Calculated properties

SnSi7 in P-43m, cubic by PET-MAD-S 1.6 (machine-learned potential) -> G_Hill 46.93 GPa, aggregate Young's modulus Y (VRH) 117.5 GPa, c11 124.8 GPa, c12 55.72 GPa, c44 57.63 GPa, Voigt-Reuss-Hill Poisson ratio ν_VRH 0.251
TiSnSe4 in P3m1 by LDA -> G_Hill 18.61 GPa, aggregate Young's modulus Y (VRH) 47.63 GPa, c11 119.1 GPa, c12 31.59 GPa, c13 15.04 GPa, c33 32.11 GPa
Pb2CGe in P-4m2, tetragonal by PET-OMAD-S (machine-learned potential) -> G_Hill 17.51 GPa, aggregate Young's modulus Y (VRH) 47.63 GPa, c11 80.14 GPa, c12 43.79 GPa, c13 48.33 GPa, c33 70.57 GPa
Al5Ga5C6P2 in P3m1, trigonal by MACE-MPA-0 (machine-learned potential) -> G_Hill 50.17 GPa, aggregate Young's modulus Y (VRH) 133.2 GPa, c11 186.1 GPa, c12 96.39 GPa, c13 86.86 GPa, c33 251.0 GPa
Al2Ga4P3As3 in P3m1, trigonal by SevenNet-l3i5 (machine-learned potential) -> G_Hill 33.33 GPa, aggregate Young's modulus Y (VRH) 85.69 GPa, c11 114.7 GPa, c12 47.40 GPa, c13 35.14 GPa, c33 134.4 GPa
Ti3HfCN3 in Amm2, orthorhombic by PET-OMat-S (machine-learned potential) -> G_Hill 160.7 GPa, aggregate Young's modulus Y (VRH) 397.9 GPa
diamond (carbon) by revTPSS -> G_Hill 520.3 GPa, aggregate Young's modulus Y (VRH) 1120 GPa, c11 1052 GPa, c12 135.7 GPa, c44 566.5 GPa; vs lab value: shear modulus 536 GPa (diamond, Voigt average of single-crystal constants), Young's modulus 1200 GPa (diamond, 298 K), C11 1076 GPa (diamond, single crystal, 293 K, ultrasonic), C12 125 GPa (cubic, single crystal), C44 577.4 GPa (diamond, single crystal, Brillouin scattering)
Bi3SbSTe5 in P1, triclinic by PET-OMat-S+D3(BJ) (machine-learned potential) -> G_Hill 17.49 GPa, aggregate Young's modulus Y (VRH) 45.17 GPa, Voigt-Reuss-Hill Poisson ratio ν_VRH 0.291, polycrystalline longitudinal sound velocity 2.840 km/s, polycrystalline shear wave velocity 1.542 km/s, Debye temperature from elastic wave velocities 161.3 K
Hf3Ge3N8 in R3 by PET-OMat-S (machine-learned potential) -> G_Hill 51.89 GPa, aggregate Young's modulus Y (VRH) 135.6 GPa, c11 150.2 GPa, c12 65.38 GPa, c13 96.34 GPa, c33 323.4 GPa
rock salt yttrium monobismuthide by PET-OMat-S (machine-learned potential) -> G_Hill 26.23 GPa, aggregate Young's modulus Y (VRH) 67.19 GPa, c11 119.5 GPa, c12 16.89 GPa, c44 16.15 GPa
Ga3NPAs in Cm, monoclinic by PET-MAD-S 1.6 (machine-learned potential) -> G_Hill 58.57 GPa, aggregate Young's modulus Y (VRH) 145.8 GPa
NiRuHf2Si2 in R-3m, rhombohedral by PET-OMat-S (machine-learned potential) -> G_Hill 44.11 GPa, aggregate Young's modulus Y (VRH) 119.4 GPa, c11 173.1 GPa, c12 106.9 GPa, c13 114.4 GPa, c33 209.2 GPa
hcp elemental iron in P63/mmc, hexagonal by MEAM (force field) -> G_Hill 46.77 GPa, aggregate Young's modulus Y (VRH) 128.8 GPa, ΔE vs. BCC 29.49 meV per atom; vs lab value: Fe (Im-3m): shear modulus 81 GPa (industrial pure iron); Fe (ferrite (bcc), Im-3m): Young's modulus 211 GPa (293 K, dynamic technique)
cristobalite-type BPO4 in I-4 by r²SCAN -> G_Hill 65.79 GPa, aggregate Young's modulus Y (VRH) 147.1 GPa, c11 159.1 GPa, c12 -38.87 GPa, c13 50.74 GPa
Pd5Pt3Si4 in P3m1, trigonal by MACE-MPA-0 (machine-learned potential) -> G_Hill 52.71 GPa, aggregate Young's modulus Y (VRH) 141.7 GPa, c11 247.2 GPa, c12 144.6 GPa, c13 125.4 GPa, c33 148.4 GPa
InCuAg2 in Pmn21, orthorhombic by PET-OMAD-S (machine-learned potential) -> G_Hill 25.54 GPa, aggregate Young's modulus Y (VRH) 70.74 GPa, Voigt-Reuss-Hill Poisson ratio ν_VRH 0.385, polycrystalline longitudinal sound velocity 3.691 km/s, polycrystalline shear wave velocity 1.597 km/s, Debye temperature from elastic wave velocities 211.7 K
InGaAlAs3 in Cm by PET-MAD-S 1.6 (machine-learned potential) -> G_Hill 34.61 GPa, aggregate Young's modulus Y (VRH) 87.70 GPa
Sr2HfSnO6 in P4/mmm, at 6 GPa by PET-OMat-S (machine-learned potential) -> G_Hill 99.53 GPa, aggregate Young's modulus Y (VRH) 252.3 GPa, c11 309.4 GPa, c12 143.2 GPa, c13 92.42 GPa, c33 353.5 GPa
B8 aluminum monophosphide by PET-OMAD-S (machine-learned potential) -> G_Hill 39.25 GPa, aggregate Young's modulus Y (VRH) 105.3 GPa, energy relative to wurtzite 164.1 meV per atom, Voigt-Reuss-Hill Poisson ratio ν_VRH 0.341, polycrystalline longitudinal sound velocity 7.331 km/s, polycrystalline shear wave velocity 3.600 km/s
LaIn3 in Pm-3m by MACE-MPA-0 (machine-learned potential) -> G_Hill 30.71 GPa, aggregate Young's modulus Y (VRH) 75.97 GPa, c11 80.01 GPa, c12 32.20 GPa, c44 36.31 GPa, Voigt-Reuss-Hill Poisson ratio ν_VRH 0.237
TaNb4C5 in P-6m2 by PET-OMat-S (machine-learned potential) -> G_Hill 85.77 GPa, aggregate Young's modulus Y (VRH) 232.4 GPa, c11 416.0 GPa, c12 174.2 GPa, c13 168.2 GPa, c33 570.5 GPa
GaCuSSe in Aem2, orthorhombic by PET-OMAD-S (machine-learned potential) -> G_Hill 28.90 GPa, aggregate Young's modulus Y (VRH) 76.51 GPa, highest phonon frequency at q = 0 for the cell used in the calculation 366.6 cm⁻¹, total-energy difference E − E(ordered I212121) 31.86 meV per atom, Voigt-Reuss-Hill Poisson ratio ν_VRH 0.323, polycrystalline longitudinal sound velocity 4.663 km/s
MoNbV2O8 in Cmmm, orthorhombic by PET-OMat-S (machine-learned potential) (remark: doubtful: it relaxed to a cell whose proportions differ from the given one's by over 8%) -> G_Hill 78.95 GPa, aggregate Young's modulus Y (VRH) 208.5 GPa
Mo5W3N8 in P3m1, trigonal by PET-OMat-S (machine-learned potential) -> G_Hill 206.6 GPa, aggregate Young's modulus Y (VRH) 520.4 GPa, c11 608.0 GPa, c12 239.2 GPa, c13 207.3 GPa, c33 731.0 GPa